Calculations on In on the Zn site (4-fold site) in Y2AgZn3Ga4 (P-4m2, no. 115) (on 1 of 12 sublattice sites) with r²SCAN yield a substitution energy of 0.01 eV.

With GGA-PBEsol, we obtain for B substituting for Hg in stannite Cu2HgGeS4 (I-42m) (1 in 4) a substitution energy of 0.96 eV.

With r2SCAN+D3(BJ), we obtain for As on the N site (next to 2 Ga and 2 In) in In2Ga2AlN5 (Cm, no. 8) (on 1 of 25 sublattice sites) a substitution energy of 2.62 eV.

Calculations on Pt on the Pd site in Y2RhPd (P4/mmm, no. 123) (on 1 of 8 sublattice sites) with GGA-PBEsol yield a substitution energy of -0.64 eV.

Calculations on Ga on the Ge site in SrPdAgGe2 (I-4m2, no. 119) (on 1 of 10 sublattice sites) with TM (remark: doubtful: it includes the strain energy of another functional's geometry) yield a substitution energy of 0.12 eV.

With r2SCAN+rVV10, we obtain for In on the Ge site (next to 2 Ge and 2 Si) in GeSi2 (Fmmm, no. 69) (on 1 of 12 sublattice sites) (remark: doubtful) a substitution energy of 0.88 eV.

Calculations on W on the vanadium site (5-fold site) in Ti2V3C4 (C2/m, no. 12) (on 1 of 9 sublattice sites) with r²SCAN yield a substitution energy of 0.98 eV.

Calculations on Si substituting for Ti in B2 TiRu (Pm-3m) (1 in 16) with HSE (remark: doubtful: it includes the strain energy of another functional's geometry) yield a substitution energy of -0.40 eV.

Calculations on Sb on the Zr site in zirconium disulphide (P6_3mc, no. 186) (on 1 of 8 sublattice sites) with GGA-PBEsol (remark: doubtful: it includes the strain energy of another functional's geometry) yield a substitution energy of 4.85 eV.

With rev-vdW-DF2, we obtain for Al on the Si site in Ge5Si (P31m, no. 157) (on 1 of 6 sublattice sites) (remark: doubtful) a substitution energy of -0.11 eV.

With HSE, we obtain for V substituting for Hf (site 1 of 3) in ScHf5C6 (C2/m) (1 in 20) (remark: doubtful: it includes the strain energy of another functional's geometry) a substitution energy of 1.31 eV.

Calculations on Na on the Ca site in orthorhombic CaGe2O5 (on 1 of 4 sublattice sites) with MACE-MPA-0+D3(BJ) (machine-learned potential) yield a substitution energy of 4.37 eV.

With r2SCAN+rVV10, we obtain for Zn on the Cu site in ZrCuGeAs (P4/nmm, no. 129) (on 1 of 8 sublattice sites) (remark: doubtful) a substitution energy of 0.50 eV.

Calculations on Si substituting for Ga (site 4 of 7) in Ga7AlN6As2 (P3m1) (1 in 21) with MACE-MPA-0 (machine-learned potential) yield a substitution energy of 0.02 eV.

With PET-OMAD-S+D3(BJ) (machine-learned potential), we obtain for As on the P site in tantalum monophosphide (I4_1md, no. 109) (on 1 of 18 sublattice sites) a substitution energy of 0.94 eV.

Calculations on P substituting for Ge in La2GeI2 (R-3m) (1 in 7) with r2SCAN+D3(BJ)-ATM (remark: doubtful) yield a substitution energy of -1.80 eV.

With r2SCAN+rVV10, we obtain for Ru on the Fe site in Fe4Co5 (I4/mmm, no. 139) (on 1 of 12 sublattice sites) (remark: doubtful: it includes the strain energy of another functional's geometry) a substitution energy of 0.82 eV.

With r²SCAN, we obtain for Mo on the Mn site in MnFeAs (F-43m, no. 216) (on 1 of 8 sublattice sites) (remark: doubtful) a substitution energy of -0.53 eV.

Calculations on Hf on the vanadium site in V6WSi (Pm-3, no. 200) (on 1 of 24 sublattice sites) with mBEEF (remark: doubtful: it includes the strain energy of another functional's geometry) yield a substitution energy of 0.84 eV.

Calculations on Mo substituting for Mn in TiMnCoSn (F-43m) (1 in 8) with GGA-PBEsol yield a substitution energy of 1.02 eV.

Calculations on a substitutional Sc atom (14-fold site) in titanium (P6/mmm, no. 191) (on 1 of 36 sublattice sites) with r²SCAN yield a substitution energy of 0.26 eV.

Calculations on Nb substituting for W in WPt3 (P63/mmc) (1 in 6) with GGA-PBEsol yield a substitution energy of -1.80 eV.

Calculations on Sn substituting for As (next to 1 Cs, 3 K and 7 Rb) in CsRb3K2As2 (P3m1) (1 in 8) with r²SCAN yield a substitution energy of 1.64 eV.

Calculations on As on the Te site (next to 3 Ti) in TiPtTe4 (P-3m1, no. 164) (on 1 of 16 sublattice sites) with SevenNet-l3i5 (machine-learned potential) (remark: doubtful: it includes the strain energy of another functional's geometry) yield a substitution energy of 0.59 eV.

Calculations on Cd on the Ag site in chalcopyrite silver indium ditelluride (on 1 of 8 sublattice sites) with SevenNet-0 (machine-learned potential) yield a substitution energy of -0.52 eV.

Calculations on Ga on the Si site (site 8 of 10) in SnSi5 (P1, no. 1) (on 1 of 30 sublattice sites) with GGA-PBEsol yield a substitution energy of 0.24 eV.

Calculations on Te on the S site (site 2 of 2) in Cu2B2S3Se (C2, no. 5) (on 1 of 12 sublattice sites) with rVV10 (remark: doubtful: it includes the strain energy of another functional's geometry) yield a substitution energy of 1.83 eV.

Calculations on Ru on the Mg site in MgMoN2 (P6_3/mmc, no. 194) (on 1 of 8 sublattice sites) with MACE-MPA-0+D3(BJ) (machine-learned potential) yield a substitution energy of 3.68 eV.

Calculations on Hf on the Nb site in Ta3NbMo4 (P4/mmm, no. 123) (on 1 of 4 sublattice sites) with r²SCAN yield a substitution energy of 0.40 eV.

With PBEsol+D3(BJ), we obtain for Ca on the Na site in Na2AgP (Cmcm, no. 63) (on 1 of 16 sublattice sites) (remark: doubtful: it includes the strain energy of another functional's geometry) a substitution energy of -0.76 eV.

With HSE, we obtain for Ge on the Ta site in ZrTaN3 (Pnma, no. 62) (on 1 of 8 sublattice sites) a substitution energy of 5.60 eV.

With SevenNet-l3i5 (machine-learned potential), we obtain for F on the O site in La6Sn2NO (Fm-3m, no. 225) (on 1 of 4 sublattice sites) a substitution energy of 0.29 eV.